Formula, Symmetry, Case, Functional, Remark, Defect formation energy [eV]
C2SiV, P3m1, "neutral Si vacancy (site 1 of 2), pure-element reservoirs, 32-atom supercell", r²SCAN, -, 6.18
AlAsBN, P1, "neutral Al vacancy, pure-element reservoirs, 36-atom supercell", PET-OMAD-S (machine-learned potential), -, -0.46
CdClHO, P63mc, "neutral H vacancy, pure-element reservoirs, 32-atom supercell", PBEsol, -, 3.23
SSeSn, P21/m, "neutral Se vacancy, 24-atom supercell under +1.6% (100) biaxial strain ({0001} of the parent hexagonal lattice), pure-element chemical potentials", SevenNet-0+D3(BJ) (machine-learned potential), -, 0.93
ordered Si0.5Ge2.5N4, Pm, "neutral Ge vacancy (site 3 of 5), pure-element reservoirs, 28-atom supercell", PBEsol, -, 9.35
AlInO3, R32, "neutral H interstitial defect, pure-element reservoirs, 40-atom supercell", LDA, -, 1.80
ordered CdS0.25Se0.25Te0.5, R3m, "neutral interstitial Cd, pure-element reservoirs, 32-atom supercell", PET-OMat-S (machine-learned potential), -, 1.53
Mo4STe7, P3m1, "neutral Te interstitial, 36-atom cell, from the pure elements", rev-vdW-DF2, "doubtful: the cell, or its vacuum, may be too small for this result", 1.80
CdZnSn2O6, R3, "neutral Cd vacancy, 40-atom cell, from the pure elements", PBEsol, -, 5.71
ordered Ga0.5Al0.5P, P3m1, "neutral P-on-Ga antisite defect, pure-element reservoirs, 36-atom supercell", PET-OMat-S+D3(BJ) (machine-learned potential), -, 2.44
ordered Ga0.5Al0.5N, P3m1, "neutral Li interstitial defect, pure-element reservoirs, 36-atom supercell", SevenNet-l3i5 (machine-learned potential), -, 1.61
S7SeTaW3, P3m1, "neutral S vacancy (site 2 of 7), pure-element reservoirs, 36-atom supercell", SevenNet-0 (machine-learned potential), doubtful: it includes the strain energy of another functional's geometry, 2.78
ordered In0.5Ga0.5N, Cm, "neutral interstitial Ga, pure-element reservoirs, 36-atom supercell", PBE, -, 5.30
Al2CHf4N, P-3m1, "neutral Hf vacancy (next to 3 C), pure-element reservoirs, 32-atom supercell", PBEsol, -, 5.89
AlC3Hf2W2, P-3m1, "neutral W-on-Hf antisite defect (3-fold site), pure-element reservoirs, 48-atom supercell", SevenNet-0 (machine-learned potential), -, 1.03
Ga3AsSb2, I-4m2, "neutral Sb-on-Ga antisite (next to 4 Sb), 30-atom cell, from the pure elements", PBEsol+D3, doubtful: it includes the strain energy of another functional's geometry, 1.94
CuLaOSe, P4/nmm, "neutral interstitial Cu, pure-element reservoirs, 32-atom supercell", PET-OMat-S (machine-learned potential), -, 1.88
AlGa5P3Sb3, P3m1, "neutral Ga vacancy (site 4 of 5), pure-element reservoirs, 36-atom supercell", PBE+D3, doubtful: it includes the strain energy of another functional's geometry, 3.45
alpha-SnO, P4/nmm, "neutral Sn interstitial, 32-atom cell, O-rich", MACE-MPA-0 (machine-learned potential), doubtful: it includes the strain energy of another functional's geometry, 6.29
ZnCd3Te4, P-43m, "neutral Li interstitial, 32-atom cell, from the pure elements", PET-OMAD-S (machine-learned potential), -, -0.74
PtS2SnTe2, Cm, "neutral Sn-on-Te antisite defect (site 1 of 3), pure-element reservoirs, 24-atom supercell", PBE, doubtful: it includes the strain energy of another functional's geometry, 0.21
ordered InP0.25As0.75, R3m, "neutral In vacancy (site 4 of 4), pure-element reservoirs, 32-atom supercell", PBE+D3(BJ), doubtful: it includes the strain energy of another functional's geometry, 3.57
ordered Mg0.5Cd0.5Sc2Al, R-3m, "neutral Sc-on-Al antisite defect, pure-element reservoirs, 32-atom supercell", r²SCAN, -, 1.89
InN3ScY, P3m1, "neutral interstitial N, pure-element reservoirs, 24-atom supercell", PBEsol, -, 2.65
ordered In0.25Ga0.5Al0.25P, P-4m2, "neutral In-on-Ga antisite defect, pure-element reservoirs, 32-atom supercell", MACE-MPA-0 (machine-learned potential), -, 0.52
LiAlSn2O6, R3, "neutral Sn vacancy (site 1 of 2), 40-atom cell, from the pure elements", PET-OMat-S (machine-learned potential), -, 8.92
CoGeMgO4, Imma, "neutral Mg-on-Co antisite defect, pure-element reservoirs, 28-atom supercell", PBEsol, -, -4.52
CoNiSi4, R-3m, "neutral Ni-on-Co antisite defect, pure-element reservoirs, 24-atom supercell", LDA, doubtful: it includes the strain energy of another functional's geometry, 0.45
C14 Mg2Y, P63/mmc, "neutral Mg vacancy (site 1 of 2), 36-atom cell, Y-rich", MACE-MPA-0 (machine-learned potential), -, 1.23
CIY, -, "neutral Y-on-I antisite defect in a sheet, pure-element reservoirs, 24-atom supercell", SevenNet-l3i5 (machine-learned potential), -, 3.26
ordered Si0.5Ge0.5, P3m1, "neutral Ge vacancy (site 1 of 4), 32-atom host supercell, Ge-rich regime", SCAN, doubtful: it includes the strain energy of another functional's geometry, 3.72
TaZrS4, P2/m, "neutral Ta-on-Zr antisite, 24-atom cell, from the pure elements", PBE+D3(BJ), -, 1.56